Computed values

When interstitial Cu in amorphous W$_{2}$C (initially placed in the largest voids and relaxed, averaged over sites) is calculated with RPBE on r2SCAN geometries (remark: the same calculation in r2SCAN missed its lab check; a learned potential made the glass; other atoms move most in some hops; the glass settled further at some sites; single hops understate the barrier to diffusion), the single-hop diffusion barrier, easiest hop is 2.05 eV and the formation energy of the saddle-point configuration of the lowest-barrier hop, with μ_Cu = E(bulk Cu) is 2.95 eV.

We ran RPBE on r2SCAN geometries on interstitial Mg in amorphous WN (initially placed in the largest voids and relaxed, averaged over sites) (remark: the same calculation in r2SCAN missed its lab check; a learned potential made the glass; the glass settled further at some sites; other atoms move most in some hops; single hops understate the barrier to diffusion) and found that its single-hop diffusion barrier, easiest hop is 1.64 eV and its formation energy of the saddle-point configuration of the lowest-barrier hop, with μ_Mg = E(bulk Mg) is 0.75 eV.

When interstitial W in amorphous Ta$_{40}$W$_{35}$Si$_{25}$ (initially placed in the largest voids and relaxed, averaged over sites) is calculated with RPBE on r2SCAN geometries (remark: the same calculation in r2SCAN missed its lab check; a learned potential made the glass; some hops end in hardly any well; other atoms move most in some hops; the glass settled further at some sites; single hops understate the barrier to diffusion), the single-hop diffusion barrier, easiest hop is 1.19 eV and the formation energy of the saddle-point configuration of the lowest-barrier hop, with μ_W = E(bulk W) is 2.58 eV.

When interstitial Cu in amorphous Ta$_{36}$Si$_{14}$N$_{50}$ (initially placed in the largest voids and relaxed, averaged over sites) is calculated with r²SCAN (remark: this method missed its lab check; a learned potential made the glass; other atoms move most in some hops; some hops end in hardly any well; the glass settled further at some sites; single hops understate the barrier to diffusion), the single-hop diffusion barrier, easiest hop is 1.03 eV and the formation energy of the saddle-point configuration of the lowest-barrier hop, with μ_Cu = E(bulk Cu) is 1.76 eV.

We ran RPBE on r2SCAN geometries on interstitial Pt in amorphous Ti$_{42}$C$_{17}$N$_{41}$ (initially placed in the largest voids and relaxed, averaged over sites) (remark: the same calculation in r2SCAN missed its lab check; a learned potential made the glass; the glass settled further at some sites; some hops end in hardly any well; single hops understate the barrier to diffusion) and found that its single-hop diffusion barrier, easiest hop is 0.97 eV and its formation energy of the saddle-point configuration of the lowest-barrier hop, with μ_Pt = E(bulk Pt) is 1.60 eV.

When interstitial P in amorphous Ta$_{2}$N (initially placed in the largest voids and relaxed, averaged over sites) is calculated with r²SCAN (remark: this method missed its lab check; a learned potential made the glass; the glass settled further at some sites; other atoms move most in some hops; single hops understate the barrier to diffusion), the single-hop diffusion barrier, easiest hop is 2.08 eV and the formation energy of the saddle-point configuration of the lowest-barrier hop, with μ_P = E(bulk P) is 0.13 eV.

We ran RPBE on r2SCAN geometries on an extra Si atom in amorphous W2N (relaxed from the largest voids, mean over sites) (remark: the same calculation in r2SCAN missed its lab check; a learned potential made the glass; the glass settled further at some sites; single hops understate the barrier to diffusion) and found that its single-hop diffusion barrier, easiest hop is 1.22 eV and its formation energy of the saddle-point configuration of the lowest-barrier hop, with μ_Si = E(bulk Si) is 1.58 eV.

We ran RPBE on r2SCAN geometries on an extra Ta atom in amorphous MoN (relaxed from the largest voids, mean over sites) (remark: the same calculation in r2SCAN missed its lab check; a learned potential made the glass; some hops end in hardly any well; other atoms move most in some hops; single hops understate the barrier to diffusion) and found that its single-hop diffusion barrier, easiest hop is 1.72 eV and its formation energy of the saddle-point configuration of the lowest-barrier hop, with μ_Ta = E(bulk Ta) is 0.70 eV.

We ran RPBE on r2SCAN geometries on interstitial Ru in amorphous Ta$_{36}$Si$_{14}$N$_{50}$ (initially placed in the largest voids and relaxed, averaged over sites) (remark: the same calculation in r2SCAN missed its lab check; a learned potential made the glass; the glass settled further at some sites; single hops understate the barrier to diffusion) and found that its single-hop diffusion barrier, easiest hop is 1.29 eV and its formation energy of the saddle-point configuration of the lowest-barrier hop, with μ_Ru = E(bulk Ru) is 1.86 eV.

When interstitial Ni in amorphous Ni$_{60}$Nb$_{40}$ (initially placed in the largest voids and relaxed, averaged over sites) is calculated with PBEsol on r2SCAN geometries (remark: the same calculation in r2SCAN missed its lab check; a learned potential made the glass; other atoms move most in some hops; single hops understate the barrier to diffusion), the single-hop diffusion barrier, easiest hop is 1.33 eV.

When interstitial Ag in amorphous TiN (initially placed in the largest voids and relaxed, averaged over sites) is calculated with r²SCAN (remark: this method missed its lab check; a learned potential made the glass; the glass settled further at some sites; other atoms move most in some hops; single hops understate the barrier to diffusion), the single-hop diffusion barrier, easiest hop is 1.83 eV and the formation energy of the saddle-point configuration of the lowest-barrier hop, with μ_Ag = E(bulk Ag) is 3.80 eV.

When interstitial Si in amorphous Ta$_{50}$N$_{32}$O$_{18}$ (initially placed in the largest voids and relaxed, averaged over sites) is calculated with RPBE on r2SCAN geometries (remark: the same calculation in r2SCAN missed its lab check; a learned potential made the glass; the glass settled further at some sites; single hops understate the barrier to diffusion), the single-hop diffusion barrier, easiest hop is 1.25 eV and the formation energy of the saddle-point configuration of the lowest-barrier hop, with μ_Si = E(bulk Si) is 1.98 eV.

We ran RPBE on r2SCAN geometries on interstitial Y in amorphous Ta$_{2}$N (initially placed in the largest voids and relaxed, averaged over sites) (remark: the same calculation in r2SCAN missed its lab check; a learned potential made the glass; other atoms move most in some hops; some hops don't start from their lowest state; the glass settled further at some sites; single hops understate the barrier to diffusion) and found that its single-hop diffusion barrier, easiest hop is 2.39 eV and its formation energy of the saddle-point configuration of the lowest-barrier hop, with μ_Y = E(bulk Y) is 2.66 eV.

When interstitial Cu in amorphous Ru$_{50}$Ti$_{50}$ (initially placed in the largest voids and relaxed, averaged over sites) is calculated with PBEsol on r2SCAN geometries (remark: the same calculation in r2SCAN missed its lab check; a learned potential made the glass; some hops don't start from their lowest state; the glass settled further at some sites; single hops understate the barrier to diffusion), the single-hop diffusion barrier, easiest hop is 0.97 eV.

When interstitial Li in amorphous Ta$_{2}$N (initially placed in the largest voids and relaxed, averaged over sites) is calculated with RPBE on r2SCAN geometries (remark: the same calculation in r2SCAN missed its lab check; a learned potential made the glass; the glass settled further at some sites; other atoms move most in some hops; single hops understate the barrier to diffusion), the single-hop diffusion barrier, easiest hop is 1.28 eV and the formation energy of the saddle-point configuration of the lowest-barrier hop, with μ_Li = E(bulk Li) is 1.12 eV.

When interstitial Pd in amorphous Ti$_{37}$Al$_{27}$C$_{36}$ (initially placed in the largest voids and relaxed, averaged over sites) is calculated with PBEsol on r2SCAN geometries (remark: the same calculation in r2SCAN missed its lab check; a learned potential made the glass; single hops understate the barrier to diffusion), the single-hop diffusion barrier, easiest hop is 0.73 eV and the formation energy of the saddle-point configuration of the lowest-barrier hop, with μ_Pd = E(bulk Pd) is -0.43 eV.